First-principles data

With RPBE//rev-vdW-DF2, we obtain for the reaction NO* → N* + O* on Al-terminated γ-TiAl(110) (remark: not checked against measurements) a reaction energy E$_{rxn}$, non-interacting separate adsorbates of -3.45 eV.

Calculations on the reaction Mo(C6H6)2* + O* → Mo(C6H6)* + cyclo[CH(O)CHCHCHCHCH]* on Mo(110) with rev-vdW-DF2 (remark: this method puts whole depositions too far uphill) yield a reaction energy E$_{rxn}$, non-interacting separate adsorbates of -1.53 eV.

With rev-vdW-DF2//r2SCAN+rVV10, we obtain for the reaction Mo(NtBu)2(NMe2)2 → Mo(NtBu)2(NMe2)* + NMe2* (Mo(NtBu)2(NMe2)2 = bis(tert-butylimido)bis(dimethylamido)molybdenum) at a full inhibitor layer of acetic acid (bound by AcOH → C2H3O2* + ½ H2; 5.6 per nm²) on clean TiN(100) surface (1.78 nm² cell) (remark: not checked against measurements; a surface atom is drawn up, over an unknown barrier; the inhibitors move aside, over an unknown barrier) a ΔE, separated reactants → adsorbed products of 3.12 eV.

With ωB97M-V//r2SCAN+rVV10, we obtain for the reaction [C4H8O]H* + Ru(EtCp)2 → [C4H8O]Ru(EtCp)* + EtCpH (Ru(EtCp)2 = bis(ethylcyclopentadienyl)ruthenium) at a full inhibitor layer of butanal (bound by butanal + H* → C4H9O*; 3.0 per nm²) on hydroxylated monoclinic ZrO2(-111), with 4.5 bridging OH per nm² (1.33 nm² cell) (remark: not checked against measurements; the separated products may be too high) an overall energy change of reaction from isolated reactants to isolated products of 1.35 eV.

With optB88-vdW//rev-vdW-DF2, we obtain for the reaction CH2C(O)CHC(O)CHO* + O* → CH2C(O)CHC(O)CO* + OH* on Cu(111) (remark: not checked against measurements) a reaction energy E$_{rxn}$, non-interacting separate adsorbates of -0.06 eV.

Calculations on the reaction Al(iPr-amd)I* → AlI* + iPr-amd* on Al/Ni-terminated NiAl(110) (iPr-amd: N,N'-diisopropylacetamidinate) with r2SCAN+rVV10//rev-vdW-DF2 (remark: this method puts whole depositions too far uphill; a bond is so stretched that an adsorbate may be little more than its pieces) yield a reaction energy E$_{rxn}$, non-interacting separate adsorbates of 0.85 eV.

Calculations on the dissociation of adsorbed SiCl$_2$F$_2$ into adsorbed SiClF$_2$ and adsorbed Cl on the Ru/Si-terminated (110) surface of CsCl-type RuSi with rev-vdW-DF2 (remark: not checked against measurements) yield a reaction energy E$_{rxn}$, non-interacting separate adsorbates of -0.97 eV.

Calculations on the elementary step cyclo[CH(O)CH$_2$CH$_2$CHCHCH$_2$CH$_2$CH]* → cyclo[CCH$_2$CH$_2$CH(O)CHCH$_2$CH$_2$CH]* + H* on the Rh(111) surface with RPBE//rev-vdW-DF2 (remark: not checked against measurements) yield a reaction energy E$_{rxn}$, non-interacting separate adsorbates of -0.24 eV.